Computed values

Calculations on F randomly substituted for Ru in cubic RuAl (ruthenium monoaluminide) (space group Pm$\bar{3}$m) (11.8 per 100 lattice sites, or 24% of the Ru sites) with GGA-PBEsol (remark: the lattice partly rebuilt itself on relaxing) yield a closest F···F contact of 2.26 angstrom, a shortest F–Ru distance of 2.19 angstrom, a shortest F–Al distance of 1.78 angstrom, a closest Ru···Ru contact of 2.33 angstrom, a shortest Ru–Al distance of 2.40 angstrom and a closest Al···Al contact of 2.65 angstrom.